{"compound": "ordered CdSnS₁.₅Se₀.₅", "space_group": "Cm, #8", "system": "using the Pb₂Sn₂S₃Se cell parameters", "method": "PBEsol", "remark": "without LO-TO splitting", "highest phonon wavenumber at q = 0 (without LO–TO splitting) [cm-1]": 249}
{"compound": "Zn₆MgSe₅Te₂", "space_group": "R3m, #160", "method": "MACE-MPA-0 (machine-learned potential)", "remark": "without LO-TO splitting", "highest phonon wavenumber at q = 0 (without LO–TO splitting) [cm-1]": 310}
{"compound": "AlAgMo₃Ti₃", "space_group": "R3, #146", "method": "PBEsol", "remark": "without LO-TO splitting", "highest phonon wavenumber at q = 0 (without LO–TO splitting) [cm-1]": 326}
{"compound": "CuYS₂", "space_group": "P2/m, #10", "method": "r²SCAN", "remark": "without LO-TO splitting", "highest phonon wavenumber at q = 0 (without LO–TO splitting) [cm-1]": 334}
{"compound": "ordered In₀.₂₅Ga₀.₇₅P₀.₇₅Sb₀.₂₅", "space_group": "R3m, #160", "system": "using the InAl₃P₃Sb cell parameters", "method": "PBEsol", "remark": "without LO-TO splitting", "highest phonon wavenumber at q = 0 (without LO–TO splitting) [cm-1]": 354}
{"compound": "L21 Ru₂VSi", "system": "under 10 GPa pressure", "method": "LDA", "remark": "not the ground state; without LO-TO splitting", "highest phonon wavenumber at q = 0 (without LO–TO splitting) [cm-1]": 332}
{"compound": "C15 Cr₂Zr", "method": "HSE06", "remark": "without LO-TO splitting", "highest phonon wavenumber at q = 0 (without LO–TO splitting) [cm-1]": 323}
{"compound": "Au₂GeO₃", "space_group": "Cc, #9", "method": "PBEsol", "remark": "without LO-TO splitting", "highest phonon wavenumber at q = 0 (without LO–TO splitting) [cm-1]": 810}
{"compound": "Al₂GaN₃", "space_group": "Imm2, #44", "system": "+1% isotropic strain within the (001) plane", "method": "PBEsol", "remark": "without LO-TO splitting", "highest phonon wavenumber at q = 0 (without LO–TO splitting) [cm-1]": 707}
{"compound": "AlMg₃ScO₆", "space_group": "R3m, #160", "method": "rigid-ion Morse (force field)", "remark": "without LO-TO splitting", "highest phonon wavenumber at q = 0 (without LO–TO splitting) [cm-1]": 789}
{"compound": "GaSc₃N", "space_group": "Pm3̄m, #221", "method": "PET-OMAD-S (machine-learned potential)", "remark": "without LO-TO splitting", "highest phonon wavenumber at q = 0 (without LO–TO splitting) [cm-1]": 537}
{"compound": "AlAgPdHf", "space_group": "F4̄3m, #216", "method": "PBEsol", "remark": "without LO-TO splitting", "highest phonon wavenumber at q = 0 (without LO–TO splitting) [cm-1]": 227}